Simulation summary

Within DFT (LDA), half-Heusler PtHfGe is found to have a m_e* of 1.02 m_0.
Within DFT-PBEsol, Hf₂ScLaO₇ (C2/c) (33% unlike-species pairs, C2 ordering) is found to have a total energy minus that of the C2 configuration in which 100% of pairs are unlike of 37.63 meV/atom.
TaPb₂LaO₆ (Amm2) was studied in DFT-PBE, where its formation energy equals -2.2 eV atom⁻¹.
Within DFT-PBE, SnO₂ (P4₂/mnm) (lattice parameters set to RuO₂ values) is found to have a softest optical mode frequency at q = 0 (negative if unstable) of -158.1 1/cm.